First-principles data

According to LDA, NbO4W (Cmmm, orthorhombic) (biaxially strained by -2.4% in the (100) plane) has a longest W–neighbour distance in the first coordination sphere of 1.987 angstrom and an out-of-plane strain normal to (100) of 0.766 %. At the PBEsol level, CuTi2W3 (C2, monoclinic) (P = 12 GPa) shows a longest W–neighbour distance in the first coordination sphere of 2.878 angstrom and a volumetric strain of -4.982 %. At the rVV10 level, W3MoSe8 (Imm2) (+3% uniaxial strain along [001]) shows a longest W–neighbour distance in the first coordination sphere of 2.599 angstrom and an average strain perpendicular to the loading direction of -0.589 %. According to PBE, AgW2 (Fmmm, orthorhombic) (uniaxially strained by -0.75% along [100]) has a longest W–neighbour distance in the first coordination sphere of 3.291 angstrom and an average strain perpendicular to the loading direction of 0.336 %. At the rev-vdW-DF2 level, MoTe4W (Cm, monoclinic) (uniaxially strained by +0.8% along [010]) shows a longest W–neighbour distance in the first coordination sphere of 2.741 angstrom and an average strain perpendicular to the loading direction of -0.219 %. At the LDA level, WTeO3Se3 (Cmm2) shows a longest W–neighbour distance in the first coordination sphere of 1.832 angstrom. At the PBEsol level, TiW (P21/m, monoclinic) (biaxially strained by +1% in the (001) plane) shows a longest W–neighbour distance in the first coordination sphere of 3.249 angstrom and an out-of-plane strain normal to (001) of -1.135 %. At the rev-vdW-DF2 level, Mo3Te8W (Imm2, orthorhombic) (uniaxially strained by +0.5% along [100]) shows a longest W–neighbour distance in the first coordination sphere of 2.739 angstrom and an average strain perpendicular to the loading direction of -0.106 %. According to PBE+D3(BJ), MoS2Te2W (Pm, monoclinic) (uniaxially strained by -0.8% along [010]) has a longest W–neighbour distance in the first coordination sphere of 2.938 angstrom and an average strain perpendicular to the loading direction of 0.300 %. At the r2SCAN level, MoN5W4 (Cm, monoclinic) (P = 12 GPa) shows a longest W–neighbour distance in the first coordination sphere of 2.187 angstrom and a volumetric strain of -2.903 %. According to PBE+D3(BJ), ReSe6SnW (Cm, monoclinic) (biaxially strained by +2% in the (001) plane) has a longest W–neighbour distance in the first coordination sphere of 2.632 angstrom and an out-of-plane strain normal to (001) of -0.988 %. According to PBE, O5TiW (Pmn21, orthorhombic) (biaxially strained by -0.75% in the (100) plane) has a longest W–neighbour distance in the first coordination sphere of 2.111 angstrom and an out-of-plane strain normal to (100) of 0.421 %. At the PBEsol level, NbWAsP3 (Cm) (at 4 GPa) shows a longest W–neighbour distance in the first coordination sphere of 2.666 angstrom and a volumetric strain of -2.165 %. At the r2SCAN level, Mo5W3 (C2, monoclinic) (biaxially strained by +1.2% in the (001) plane) shows a longest W–neighbour distance in the first coordination sphere of 2.771 angstrom and an out-of-plane strain normal to (001) of -1.051 %. According to PBEsol, TaMo2WAs6 (Cm) (+3% uniaxial strain along [010]) has a longest W–neighbour distance in the first coordination sphere of 2.569 angstrom and an average strain perpendicular to the loading direction of -0.875 %. At the PBEsol level, MoN2W (C2/m, monoclinic) (uniaxially strained by +0.8% along [010]) shows a longest W–neighbour distance in the first coordination sphere of 2.179 angstrom and an average strain perpendicular to the loading direction of -0.192 %. At the PBE level, Ta2TiW2 (Cm, monoclinic) (uniaxially strained by -1.2% along [001]) shows a longest W–neighbour distance in the first coordination sphere of 3.322 angstrom and an average strain perpendicular to the loading direction of 0.409 %. According to PBEsol, monoclinic strontium zinc tungstate (uniaxially strained by +0.75% along [010]) has a longest W–neighbour distance in the first coordination sphere of 1.929 angstrom and an average strain perpendicular to the loading direction of -0.224 %. At the r2SCAN level, N6TaW5 (Pm, monoclinic) (biaxially strained by +0.8% in the (001) plane) shows a longest W–neighbour distance in the first coordination sphere of 2.263 angstrom and an out-of-plane strain normal to (001) of -0.688 %. According to PBE, MoO6W (Pmm2, orthorhombic) (P = 5 GPa) has a longest W–neighbour distance in the first coordination sphere of 1.900 angstrom and a volumetric strain of -3.686 %. At the r2SCAN level, Mo2W5 (Fmmm, orthorhombic) (uniaxially strained by +3.6% along [010]) shows a longest W–neighbour distance in the first coordination sphere of 2.801 angstrom and an average strain perpendicular to the loading direction of -0.972 %. At the r2SCAN level, Si8Ti2VW (C222, orthorhombic) (biaxially strained by -2% in the (001) plane) shows a longest W–neighbour distance in the first coordination sphere of 2.730 angstrom and an out-of-plane strain normal to (001) of 0.723 %. According to PBE, HfWO5 (Pm) (+2% biaxial strain in the (100) plane) has a longest W–neighbour distance in the first coordination sphere of 2.071 angstrom and an out-of-plane strain normal to (100) of -1.253 %. At the PBE+D3(BJ) level, MoSe4W (Pmma, orthorhombic) shows a longest W–neighbour distance in the first coordination sphere of 2.532 angstrom.